Simulation summary

H-transfer step from adsorbed CH2C to the Mo(110) surface, CH2C* → CHC* + H* by harmonic transition-state theory on r2SCAN+rVV10//rev-vdW-DF2 (remark: the same calculation in rev-vdW-DF2 missed its lab check on barriers; the saddle is mainly another motion than the bond's breaking) => log₁₀ of the forward rate constant k_f (s⁻¹) at 200 °C 11.9, log₁₀ of the forward rate constant k_f (s⁻¹) at 300 °C 12.0, log₁₀ of the forward rate constant k_f (s⁻¹) at 400 °C 12.1, log10 k_b (s⁻¹ per site, unit coverages) at 300 °C 2.5
H-transfer step from adsorbed CH3C(N)NCHO to the Cu(111) surface, CH3C(N)NCHO* → CH3C(N)NCO* + H* by harmonic transition-state theory on RPBE//rev-vdW-DF2 => log₁₀ of the forward rate constant k_f (s⁻¹) at 200 °C 6.1, log₁₀ of the forward rate constant k_f (s⁻¹) at 300 °C 7.6, log₁₀ of the forward rate constant k_f (s⁻¹) at 400 °C 8.6, log10 k_b (s⁻¹ per site, unit coverages) at 300 °C 6.6
*CCHCHCHCCH2CH2CHO + *O → *CCHCHCHCCH2CH2CO + *OH on Rh(111) by harmonic transition-state theory on optB88-vdW//rev-vdW-DF2 (remark: the same calculation in rev-vdW-DF2 missed its lab check on barriers) => log10 k_fwd (s⁻¹ per site, unit coverages) at 200 °C 4.3, log10 k_fwd (s⁻¹ per site, unit coverages) at 300 °C 5.9, log10 k_fwd (s⁻¹ per site, unit coverages) at 400 °C 7.1, log10 k_b (s⁻¹ per site, unit coverages) at 300 °C 1.9
the reaction CH3N(CH)CH2* → CH3N(C)CH2* + H* on Ir(111) by harmonic transition-state theory on RPBE//rev-vdW-DF2 => log₁₀ of the forward rate constant k_f (s⁻¹) at 200 °C 6.5, log₁₀ of the forward rate constant k_f (s⁻¹) at 300 °C 7.8, log₁₀ of the forward rate constant k_f (s⁻¹) at 400 °C 8.6, log10 k_b (s⁻¹ per site, unit coverages) at 300 °C 6.8
the reaction CH3CH(CH3)OH* → CH3CH(CH3)O* + H* on Ru(0001) by harmonic transition-state theory on optB88-vdW//rev-vdW-DF2 (remark: the same calculation in rev-vdW-DF2 missed its lab check on barriers) => log₁₀ of the forward rate constant k_f (s⁻¹) at 200 °C 7.1, log₁₀ of the forward rate constant k_f (s⁻¹) at 300 °C 8.1, log₁₀ of the forward rate constant k_f (s⁻¹) at 400 °C 8.8, log10 k_b (s⁻¹ per site, unit coverages) at 300 °C 1.2, log10 of the fraction of gas-phase collisions with the surface that lead to reaction at 300 °C -0.5
the reaction SiH2I2* → SiHI2* + H* on Si-terminated tetragonal MoSi2(112) by harmonic transition-state theory on rev-vdW-DF2 (remark: this method missed its lab check on barriers) => log₁₀ of the forward rate constant k_f (s⁻¹) at 200 °C 10.6, log₁₀ of the forward rate constant k_f (s⁻¹) at 300 °C 11.0, log₁₀ of the forward rate constant k_f (s⁻¹) at 400 °C 11.2, log10 k_b (s⁻¹ per site, unit coverages) at 300 °C 0.5, log10 of the fraction of gas-phase collisions with the surface that lead to reaction at 300 °C -0.7
elementary step TiH(NH)F* → TiH(NH)* + F* at the N/Ti-terminated (100) surface of TiN by harmonic transition-state theory on rev-vdW-DF2 (remark: this method missed its lab check on barriers) => log₁₀ of the forward rate constant k_f (s⁻¹) at 200 °C -6.8, log₁₀ of the forward rate constant k_f (s⁻¹) at 300 °C -3.4, log₁₀ of the forward rate constant k_f (s⁻¹) at 400 °C -1.0, log10 k_b (s⁻¹ per site, unit coverages) at 300 °C 7.2
the reaction H2* + Cl* → HCl* + H* on Si-terminated ZrSi2(021) (axes c < a < b) by harmonic transition-state theory on optB88-vdW//rev-vdW-DF2 (remark: the same calculation in rev-vdW-DF2 missed its lab check on barriers) => log10 k_fwd (s⁻¹ per site, unit coverages) at 200 °C -0.3, log10 k_fwd (s⁻¹ per site, unit coverages) at 300 °C 2.1, log10 k_fwd (s⁻¹ per site, unit coverages) at 400 °C 3.8, log10 k_b (s⁻¹ per site, unit coverages) at 300 °C 10.2
SiH2CH3* dissociation to SiHCH3* + H* over Si-terminated TiSi(210) (lattice constants b < c < a) by harmonic transition-state theory on rev-vdW-DF2 (remark: this method missed its lab check on barriers) => log₁₀ of the forward rate constant k_f (s⁻¹) at 200 °C 11.1, log₁₀ of the forward rate constant k_f (s⁻¹) at 300 °C 11.5, log₁₀ of the forward rate constant k_f (s⁻¹) at 400 °C 11.8, log10 k_b (s⁻¹ per site, unit coverages) at 300 °C 12.3
reaction CoH(tmeda)Cl* + H* → Co(tmeda)Cl* + H2* on Al/Co-terminated CoAl(110), tmeda: tetramethylethylenediamine by harmonic transition-state theory on RPBE//rev-vdW-DF2 (remark: the program warned about an electronic state) => log10 k_fwd (s⁻¹ per site, unit coverages) at 200 °C -4.9, log10 k_fwd (s⁻¹ per site, unit coverages) at 300 °C -1.6, log10 k_fwd (s⁻¹ per site, unit coverages) at 400 °C 0.7
surface reaction Al(C2H5)3Cl* + Rh(CO)2* ⟶ Al(C2H5)2Cl* + Rh(C2H5)(CO)2* on the Al/Rh-terminated RhAl(110) slab by harmonic transition-state theory on optB88-vdW//rev-vdW-DF2 (remark: the same calculation in rev-vdW-DF2 missed its lab check on barriers; only an estimate, as no saddle converged) => log10 k_fwd (s⁻¹ per site, unit coverages) at 200 °C 7.1, log10 k_fwd (s⁻¹ per site, unit coverages) at 300 °C 8.1, log10 k_fwd (s⁻¹ per site, unit coverages) at 400 °C 8.8, log10 k_b (s⁻¹ per site, unit coverages) at 300 °C 4.9
Hf(NH2)Cl3*-to-Hf(HCl)(NH)Cl2* step over the Hf/N-terminated HfN(100) facet by harmonic transition-state theory on optB88-vdW//rev-vdW-DF2 (remark: the same calculation in rev-vdW-DF2 missed its lab check on barriers; the program warned about an electronic state) => log₁₀ of the forward rate constant k_f (s⁻¹) at 200 °C -16.4, log₁₀ of the forward rate constant k_f (s⁻¹) at 300 °C -10.9, log₁₀ of the forward rate constant k_f (s⁻¹) at 400 °C -7.1, log10 of the reverse rate coefficient in s⁻¹ at 300 °C 12.0
Ni(111) surface reaction AlH(N(CH3)3) → AlH + N(CH3)3 (all species adsorbed) by harmonic transition-state theory on optB88-vdW//rev-vdW-DF2 (remark: the same calculation in rev-vdW-DF2 missed its lab check on barriers; only an estimate, as no saddle converged; further bonds break past the saddle) => log₁₀ of the forward rate constant k_f (s⁻¹) at 200 °C 2.3, log₁₀ of the forward rate constant k_f (s⁻¹) at 300 °C 4.3, log₁₀ of the forward rate constant k_f (s⁻¹) at 400 °C 5.8, log10 k_b (s⁻¹ per site, unit coverages) at 300 °C 5.0